Simulation summary

formula, case, functional, remark, thermodynamic threshold energy at 0 K [eV]
gas-phase dissociative electron attachment e⁻ + Mo(tBu)Cl5 → MoCl5⁻ + tBu, -, ωB97M-V//ωB97X-D3(BJ), not checked against measurements; far from the other functionals; the neutral has a lower form, -4.32
the gas-phase dissociative electron attachment e⁻ + EtCp → C7H8⁻ (SMILES CCC1=CC=C[C]1) + H, parent molecule: ethylcyclopentadienyl radical, B2GP-PLYP-D3(BJ)//ωB97X-D3(BJ), not checked against measurements, 3.11